DFT results

At the r²SCAN with HSE06's shift level, amorphous Bi68Pb25Nb7 oxide (remark: a learned potential made the glass) shows a calculated Tauc optical gap of 2.91 eV and a n at 633 nm of 2.323.